DFT results

We ran DFT-r2SCAN on P on Si's site next to a vacancy of Si in β-Si3N4 (P63/m) (charge -3, atom: N with 2 Si at 1.61 to 1.62 Å, 1.9 Å from the defect) and found that its Bader charge of N (ground state) is -2.22 e and its change in the Bader charge of N (from the perfect crystal) is 0.09 e.